Computed values

Compound, Space group, System, Functional, Remark, Result
"dimerized Si(100) slab (2×1 reconstruction, one terminal H per dimer atom)", -, "band of the Mo-Cl stretch of Cl bonded to Mo (mixed with the motion of the slab's own bonds; one mode per cell) at the reacting site after the step Si-H* + MoCl5 → Si-MoCl4* + HCl, slab model with a cell area of 1.2 nm²", r2SCAN+rVV10, the product may have lower forms, "mean internuclear distance r of the bonds taking part in the stretch 2.309 Å; interatomic force constant along the bond axis, from the Cartesian Hessian 9.3 eV/Å²"
a-InGaZnO4 obtained at a quenching rate of 270 K ps⁻¹, -, "O atom (bonded to 1 In, 1 Ga and 2 Zn; 3.98 Å from the defect) at interstitial H (charge +1; as a hydroxyl; nearest metals Zn at 2.4 Å, Zn at 2.6 Å, In at 2.7 Å, Ga at 3.0 Å and In at 3.0 Å)", r2SCAN, "not checked against measurements; a learned potential made the glass; includes a lasting rearrangement of the glass; without the cell's charged background, about 0.2 eV higher per unit of positive charge; with the core hole its sign may differ", initial-state chemical shift of the O 1s binding energy from its mean in the defect-free film 0.38 eV; initial-state oxygen 1s core-electron binding energy minus that of the same atom without the defect -0.04 eV
Ca-doped polar orthorhombic HfO2 (Pca2₁) with Ca on 3.12% of cation sites and charge-compensating vacancies on 1.56% of O sites, -, "(001) film, equibiaxial strain -1%, one SQS realization, cell contents Hf31CaO63", r2SCAN+rVV10, -, ECN(Ca) 5.9; mean Ca bond length 2.281 Å; ECN(Hf) 6.7; mean Hf bond length 2.121 Å; ECN(O) 3.4; mean O bond length 2.121 Å
CsCl-type NiAl, -, tungsten dopant on an aluminum site (W_Al), r2SCAN, not checked against measurements, V_rel 5.0 Å^3; slope of the defect formation energy versus biaxial strain in the (001) plane (tensile positive) -40 meV/%; formation energy change per unit tensile strain under [100] uniaxial stress -12 meV/%
regular Hf-O bond near the interface of monoclinic HfO2(001) on amorphous SiO2, -, "0.3 Å into the monoclinic HfO2 from interface 1, total charge 0, reaction: Hf-O + H2O → Hf-OH + H-O", HISS + transition-state theory with a kT/h prefactor, one path at one site in one model; not checked against measurements, "log10 k_f (k_f in s⁻¹, ZPE-corrected) at 125 °C -5.6; log10 k_f (k_f in s⁻¹, ZPE-corrected) at 400 °C 2.2; log10 of the backward rate constant in s⁻¹, including ZPE correction, at 125 °C 1.5; log10 of the backward rate constant in s⁻¹, including ZPE correction, at 400 °C 6.4"
hydroxylated m-HfO2(-111) with 2.3 terminal and 2.3 bridging OH/nm², -, "etch step HCl(g) → Cl (on 1 Hf) + H (on 1 O) (HCl splitting its H-Cl bond, starting over Hf and O), in-plane supercell area: 1.31 nm2", RPBE//r2SCAN+rVV10, not checked against measurements, "pre-reaction adsorption energy, negative for a bound state 0.01 eV; energy change from the separated reactants to the product -0.93 eV"
the gas-phase reaction Ti(SiH3)(OMe)3 → Ti(SiH3)(OMe)2 + OMe, -, -, a collision-limit estimate on CCSD(T)//PBE0-D3(BJ), not checked against measurements, upper bound on log10(k∞/s⁻¹) at 200 °C -28.9; upper bound on log10(k∞/s⁻¹) at 300 °C -20.4; upper bound on log10(k∞/s⁻¹) at 400 °C -14.3
one Co atom on a substrate-free GaS single layer with an isolated S vacancy in the uppermost S plane, -, -, HSE06+rVV10 on r2SCAN+rVV10 geometries, the same calculation in r2SCAN+rVV10 missed its lab check, "binding energy at the global-minimum site with respect to the free atom, positive if bound 3.84 eV; E_TS − E_free atom for penetration through the sheet -0.88 eV; lowest-energy-site energy with respect to an adatom on the pristine monolayer -2.89 eV; ΔE_TS for passing through the sheet (ref. adatom on pristine sheet) 0.07 eV"
the reaction CH3C(C)C(CH3)O* + O* → CH3C(C)C(CH2)O* + OH* on Ru(0001), -, -, r2SCAN+rVV10//rev-vdW-DF2, "the same calculation in rev-vdW-DF2 missed its lab check; the barrier may be too low, as DFT didn't follow the whole path", activation energy relative to the separately adsorbed reactants 1.33 eV
a-SiO2 with an OH site density of 4.1 sites/nm², -, "reaction O-H* + AlMe2(OiPr) → O-AlMe2* + iPrOH (AlMe2(OiPr) = isopropoxodimethylaluminium) at a full inhibitor layer of acetic acid (bound by AcOH + OH* → C2H3O2* + H2O; 3.4 per nm²), lateral cell area 1.45 nm², under 10 Pa of gas", transition-state theory on optB88-vdW//r2SCAN+rVV10, not checked against measurements; one patch of a glass that a learned potential made; the slab has a lower form; with estimated vibrations, "Arrhenius activation energy for reaction from the adsorbed state (250 °C) 0.93 eV; log10 of the first-order rate constant for reaction of the adsorbed species, in s⁻¹, at 250 °C 4.1; log10 of the reverse rate constant in s⁻¹ at 250 °C 5.9; −k_B d ln k_des/d(1/T) of the gaseous product at 250 °C 0.45 eV; base-10 logarithm of the product desorption rate constant in s⁻¹ at 250 °C 12.7; log10 of the reactive sticking probability at 250 °C -2.5"
gas-phase electron-impact dissociative ionization e + MoHCl4 → MoHCl3⁺ + Cl + 2e, -, -, r2SCAN-D4//ωB97X-D3(BJ), not checked against measurements, minimum energy thermochemically required for the reaction at 0 K 11.27 eV
the aqueous cleavage of the Ge-H bond of Ge(GeH3)3-H (a cluster model of germanium) by OH⁻, -, "3 further explicit waters, etchant at 1 mol/L, direct path with no adduct", ωB97M-V/SMD//B3LYP-D4, "this method missed its lab check; rough, as its top isn't a saddle; ωB97M-V's barriers for Ge and SiGe are far above those from measured etch rates", "largest free energy barrier at 25 °C measured from the reactants or any preceding minimum 128.1 kJ mol⁻¹; log10(k_Eyring/s⁻¹) per bond at 25 °C with 1 mol/L etchant -9.6; common logarithm of the per-bond second-order rate constant k_2 in L mol⁻¹ s⁻¹ (Eyring theory, 25 °C, infinite dilution) -9.6"
gaseous cyclopentadiene (CpH), -, "C atom (bonded to H and 2 C; C-C 1.35 to 1.49 Å; one of 2 alike), free molecule", r2SCAN ΔSCF on r2SCAN+rVV10 geometries, -, "vacuum-referenced C 1s core-level binding energy calibrated against one experimental peak 290.01 eV; C 1s core-level shift with respect to C bound to 4 H atoms in gaseous CH4 -0.83 eV; C 1s CLS in the initial-state approximation, relative to C bonded to 4 H in an isolated CH4 molecule 0.50 eV; C 1s BE shift due to final-state effects, referenced to C with 4 bonded H neighbors in CH4 vapor -1.33 eV"
cubic Au, No. 225, substitutional scandium (Sc_Au), r2SCAN, the same calculation in PBEsol missed its lab check, "elastic dipole P, with P_ij = P δ_ij (positive for expansion of the host) 1.7 eV"
hydroxylated (0001) surface of α-Al2O3 at a bridging OH coverage of 15.3 nm⁻², -, "band of the skeletal bend at CH bonded to two C and Hf (the lower in wavenumber of 2 such; one mode per cell) at the reacting site after the step O-H* + Hf(MeCp)2Me(OMe) → O-Hf(MeCp)2(OMe)* + CH4, slab model with a cell area of 1.4 nm²", r2SCAN+rVV10, such values missed their lab check in r2SCAN+rVV10; the product may have lower forms, vibrational frequency in the harmonic approximation 623 cm^-1
gaseous CF3CH=CHF, -, "name: (E)-1,3,3,3-tetrafluoropropene", CCSD(T)//ωB97X-D3(BJ), -, vertical ionisation energy (VIE) 11.40 eV; adiabatic ionization energy 10.91 eV
"antipolar ZrO2 (orthorhombic, Pbca, No. 61) with cation-site occupancies of 6.25% Al and 6.25% Gd and a compensating O-site vacancy fraction of 3.12%", -, "fully relaxed, single Zr28Al2Gd2O62 SQS", r2SCAN, not checked against measurements; a more distorted form of the stress-free polar phase is lower, relative energy (polar Pca2_1 phase = 0) -16.0 meV per formula unit
isolated neutral P–Ba atom pair, -, "spin-polarized (unrestricted), lowest state found", scalar-relativistic MP2, unlike r2SCAN's, net number of unpaired electrons at 0.35 Å 3; net number of unpaired electrons at 1 Å 1
splitting of MoO2(C2H4)I* into co-products MoO2I* and C2H4* on the (110) face of molybdenum, -, -, harmonic transition-state theory on optB88-vdW//rev-vdW-DF2, the same calculation in rev-vdW-DF2 missed its lab check on barriers; a bond is so stretched that an adsorbate may be little more than its pieces, "common logarithm of the rate constant of the back reaction in s⁻¹ per site, at 300 °C and unit coverages 3.3"
"AlN(10-10), with one OH on each top Al and one H on each top N, after adsorbing 1.1 HF per nm²", -, "removal of one surface atom as NH3(g), in-plane supercell area: 0.93 nm2", HSE06//r2SCAN+rVV10, "not checked against measurements; a rebuilt layer, which a real surface needn't reach; an upper bound; the starting surface has a lower form", "lowest removal energy found among the sites, with any ligands supplied by the surface 0.38 eV"
a Si dangling bond (backed by three O) near the interface of SiO2 on Si(001), -, 3.1 Å into the amorphous SiO2 from interface 1, HSE06, one site in one model; shallow levels aren't counted, most stable defect charge state with the Fermi energy at the top of the silicon valence band 1 e; equilibrium charge state at E_F = E_C in Si 0.00 e
monoclinic VF4, No. 14, -, rev-vdW-DF2, has imaginary modes; open d shells are described poorly without a U; on a k-mesh that can miss the band edges, computed band gap E_g 0.81 eV
amorphous In-Ga-Zn oxide (In:Ga:Zn = 2:1:1), -, "O atom (bonded to 2 In and 1 Ga at 1.93 to 2.17 Å), defect-free, quenched sample 1", LAK on r2SCAN geometries, such values missed their lab check; a learned potential made the glass, nuclear quadrupole coupling constant C_Q of ¹⁷O 2.60 MHz
amorphous 1:1:4 indium-gallium-zinc oxide, -, "Ga atom (bonded to 4 O; 2.75 Å from the defect) at interstitial H (charge +1; as a hydroxyl; nearest metals Zn at 2.3 Å, Zn at 2.5 Å, Zn at 2.5 Å, In at 2.6 Å and Ga at 2.7 Å)", r2SCAN, such values missed their lab check; a learned potential made the glass, ⁷¹Ga C_Q -15.0 MHz; EFG asymmetry parameter η 0.36